Simulation summary

PtNi3Si4 (Pmc21, no. 26), (001) biaxial strain, ε = +3%; DFT-PBE; calculated energy band gap: 0.00 eV